The complex formed by a hafnium vacancy and an interstitial hydrogen atom in ferroelectric orthorhombic HfO₂ (charge -1, C1 symmetry, local vibrational mode: the 3rd highest of 3, mainly a stretch of O-O) was studied in HSE06 at r2SCAN's lattice (remark: its lab check passed, but had no case like this), where its harmonic vibrational frequency equals 939 cm^-1. An interstitial nickel atom in cubic Sc₂O₃ [No. 206] was studied in DD-RSH-CAM (remark: a lower state may be missing; this method missed its lab check on levels), where its ZPL for capture of a valence-band hole (initial charge state +1) equals 5.05 eV, its Franck–Condon shift for hole capture at charge +1 equals 1.38 eV, its mean phonon energy ħω for hole capture at q = +1 equals 69 meV, its lower-bound estimate of the Huang–Rhys parameter S for hole trapping in charge state +1 equals 20.1, its classical barrier ΔEb for non-radiative hole capture in the +1 charge state equals 2.45 eV and its vertical emission energy for radiative hole capture by the +1 state equals 3.67 eV. Within harmonic transition-state theory on RPBE//rev-vdW-DF2, the reaction MoCp(CO)2(NO)* → Mo(cyclo[CCHCHCHCH])(CO)2(NO)* + H* on Mo(321) precovered with 10.8 H per nm² (slab area 1.67 × 10⁻¹⁴ cm² per cell) (remark: an adsorbed state may be short-lived; may be too fast, as any rise to the separated fragments isn't counted) is found to have a lg(k_fwd/s⁻¹) at 200 °C of -4.7, a lg(k_fwd/s⁻¹) at 300 °C of -1.7 and a lg(k_fwd/s⁻¹) at 400 °C of 0.4. Within r2SCAN+rVV10, a short-circuited TiN(111)/Al₀.₆₇Sc₀.₃₃N(0001)/TiN(111) capacitor with a wurtzite film and Ti-terminated electrodes (8 cation planes thick, ordered alloy with zigzag chains of the rarer cation, rock-salt TiN strained to fit the film, single domain, with 1/3 O added for each outermost cation at its top interface, polarized toward the top interface, planes counted from the interface that the polarization points away from) (remark: not checked against measurements; the electrode is strained by up to 5.6%) is found to have an electronic density of states D(EF) in cation layer 7 of 0.0059 per eV per cation and an electronic density of states D(EF) in cation layer 8 of 0.064 per eV per cation. Within PBE0-D3(BJ)/SMD//B3LYP-D4, rupture of the Si–O linkage of Si(OH)₃–OSi(CH₃)₃ by aqueous HF accompanied by H₃O⁺, as a cluster model of a silylated oxide or low-k film (3 additional explicit water molecules, 1 M preassociated etchant, associative pathway) (remark: this method missed its lab check; the change with temperature is unreliable) is found to have a log10(k_Eyring/s⁻¹) per bond at 80 °C with 1 mol/L pre-associated etchant of 1.2. The complex formed by a niobium dopant on a zirconium site and a native oxygen interstitial in monoclinic ZrO₂ [No. 14] (charge -2, spin 1/2, about C1 symmetry, nucleus: O with 3 Zr at 2.15 to 2.25 Å and 1 Nb at 2.33 Å, 2.33 Å from the atom with the most spin) was studied in HSE06, where its ¹⁷O isotropic hyperfine coupling constant equals -1.13 MHz, its ¹⁷O anisotropic HFCC A_aniso (A∥ = A_iso + 2A_aniso) equals -2.05 MHz, its ¹⁷O nuclear quadrupole coupling e²Qq/h equals -0.80 MHz, its ηQ equals 0.69, its N↑ − N↓ in the atom's Voronoi cell equals 0.022 electrons and its integrated p spin density inside the atomic PAW sphere equals 0.003 electrons. Within PBEsol, an ordered alloy with Ta substituting for 1 of 16 Cu atoms in Cu [No. 225] (charge-neutral Cu₁₅Ta supercell (Im-3m) under uniaxial tensile stress along [110]) is found to have a true tensile stress at 10% strain of 2.85 GPa. Within HSE06, an N dangling bond (back-bonded to two Si atoms) with added H near the Si₃N₄/Si(001) interface (z = 3.3 Å into amorphous Si₃N₄, with z = 0 at interface 2) (remark: one site in one model) is found to have a net spin moment of the cell at charge 0 of 0.00 μB. Within rev-vdW-DF2, NO adsorbed on Ru(0001) already carrying 2.9 CH₂CHCH₂ adsorbates per square nanometre (slab area 1.02 × 10⁻¹⁴ cm² per cell) is found to have a Bader charge on the adsorbate (net) of -0.78 e, an adsorption-induced work function shift Δφ of 0.32 eV and a highest adsorbate normal-mode frequency (harmonic approximation) of 1319 cm^-1. Within transition-state theory with Eckart tunneling on ωB97M-V//ωB97X-D3(BJ), the bimolecular gas-phase exchange Sn(CH₃)₄ + Si₂H₆ → SnH(CH₃)₃ + CH₃SiH₂SiH₃ (remark: not checked against measurements) is found to have a log10 k at 100 °C (high-pressure limit, k in cm³ molecule⁻¹ s⁻¹) of -48.6, a log10 k at 200 °C (high-pressure limit, k in cm³ molecule⁻¹ s⁻¹) of -41.3, a log10 k at 300 °C (high-pressure limit, k in cm³ molecule⁻¹ s⁻¹) of -36.5 and a log10 k at 400 °C (high-pressure limit, k in cm³ molecule⁻¹ s⁻¹) of -33.1. Ge migration by the vacancy mechanism in ScAl [Pm-3m] (starting from Ge on Sc's site and a vacancy of Sc, whose lowest pair has Ge moved to Al's site) was studied in PBEsol on r2SCAN geometries (remark: not checked against measurements; the host rearranges differently round the pair and the lone vacancy), where its binding energy of the solute–vacancy pair (positive values mean binding) equals 0.60 eV. An O atom (bonded to 2 In, 1 Ga and 1 Zn; 3.59 Å from the defect) at an O vacancy (charge +2; the missing O was bonded to 1 In and 2 Ga; nearest metals In at 1.9 Å, Ga at 2.5 Å, Ga at 2.6 Å, Ga at 3.0 Å and Ga at 3.3 Å) in amorphous mixed oxide of indium, gallium and zinc in the atomic proportions 2:3:1 was studied in HSE06 on r2SCAN geometries (remark: such values missed their lab check; a learned potential made the glass), where its C_Q(¹⁷O) equals 4.34 MHz. SiH₃Cl* → SiH₂Cl* + H* over Si-terminated tetragonal MoSi₂(112) in the presence of 1.8 C₆H₆ per nm² (slab area 1.65 × 10⁻¹⁴ cm² per cell) was studied in r2SCAN+rVV10//rev-vdW-DF2 (remark: the same calculation in rev-vdW-DF2 missed its lab check on clean surfaces' barriers; DFT didn't follow the whole path), where its activation barrier relative to the adsorbed reactant equals 0.40 eV and its transition-state energy referenced to the vapor-phase reactant equals -0.02 eV. Within DD-PBE0 on HSE06 geometries, the complex formed by a boron dopant on an aluminum site and a sulfur dopant on a nitrogen site in 2H-AlN (charge 0, spin 1/2, about Cs symmetry, nucleus: Al with 4 N at 1.88 to 1.92 Å, 2.49 Å from the atom with the most spin, mean of 2 alike) (remark: this charge is never the stable one) is found to have a ²⁷Al CQ of -1.87 MHz and a N↑ − N↓ in the atom's Voronoi cell of 0.064 electrons. the gas-phase ligand exchange Cu(hfac)(cod) + BH3 → CuH(cod) + BH2OC(CF3)(CHC(CF3)(O)) (cod: 1,5-cyclooctadiene, hfac: hexafluoroacetylacetonate) was studied in ωB97X-D3(BJ), where its Cu–O bond distance (reacting bond, first reactant) equals 1.99 Å, its Mayer bond order of the first reactant's reacting copper–oxygen bond equals 0.80, its q_Hirshfeld(Cu) in the first reactant equals 0.42 e, its internuclear distance of the reacting B–H bond in the second reactant equals 1.20 Å, its B–H Mayer bond order in the second reactant (reacting bond) equals 0.98 and its Hirshfeld charge on B in the second reactant equals 0.18 e. Within LAK on r2SCAN geometries, a Ga atom (neighbours O at 1.78, 1.83 and 1.90 Å; nearest metal Ga at 3.19 Å; 1.88 Å from the defect) at an O vacancy (charge +1; the missing O was bonded to 3 Ga; nearest metals Ga at 1.9 Å, Ga at 2.0 Å, Ga at 2.4 Å, Ga at 2.9 Å and In at 3.7 Å) in amorphous In-Ga-O with In:Ga = 1:5 (remark: a learned potential made the glass; this form is never the stable one in HSE06) is found to have a site-projected s spin magnetisation (PAW sphere) of 0.032 electrons, a p component of the local spin magnetization in the PAW sphere of 0.050 electrons and a net spin of d character in the atom's projector augmented-wave sphere of 0.013 electrons.